Simulation summary

A neutral tantalum vacancy (site 1 of 3) in Ta5MoN6 (P-31m, No. 162) (36-atom cell, from the pure elements) was studied in PET-OMat-S (machine-learned potential), where its defect formation enthalpy ΔHf equals 1.7 eV.